Computed values

| Crystal | Space group | Theory | Remark | Formation energy from the elements [eV atom⁻¹] |
|---|---|---|---|---|
| In3Te2 | R-3m | vdW-DF3-opt1 | doubtful: it includes the strain energy of another functional's geometry | -0.26 |
| CoLa₄Te₂ | No. 139 | PBEsol | - | -0.89 |